Computed values

Sr2Co2P2N (C2/m) / r²SCAN / elastic constant C$_{11}$ 195 GPa / elastic constant C$_{12}$ 31.1 GPa / elastic constant C$_{13}$ 37.7 GPa / elastic constant C$_{22}$ 159 GPa / elastic constant C$_{23}$ 48.2 GPa / elastic constant C$_{33}$ 111 GPa
SrCo(CO3)2 (P-1) / r2SCAN+U / elastic constant C$_{11}$ 185 GPa / elastic constant C$_{12}$ 83.0 GPa / elastic constant C$_{13}$ 66.3 GPa / elastic constant C$_{22}$ 185 GPa / elastic constant C$_{23}$ 67.2 GPa / elastic constant C$_{33}$ 99.1 GPa
Y$_2$RhAu$_3$Al$_4$ (P$\bar{4}$m2, No. 115) / r²SCAN / elastic constant C$_{11}$ 158 GPa / elastic constant C$_{12}$ 73.0 GPa / elastic constant C$_{13}$ 104 GPa / elastic constant C$_{33}$ 168 GPa / elastic constant C$_{44}$ 53.8 GPa / elastic constant C$_{66}$ 26.8 GPa
jeppeite (K$_2$Ti$_6$O$_{13}$) (C2/m, No. 12) / r²SCAN / elastic constant C$_{11}$ 148 GPa / elastic constant C$_{12}$ 92.0 GPa / elastic constant C$_{13}$ 82.1 GPa / elastic constant C$_{22}$ 271 GPa / elastic constant C$_{23}$ 90.3 GPa / elastic constant C$_{33}$ 268 GPa